Computed values

CoPt6Cu (Fm-3m, #225) / DFT-r2SCAN / computed bandgap energy 0.0 eV
AuAsTe (Pca21, #29) / DFT-HSE06 / computed bandgap energy 0.7 eV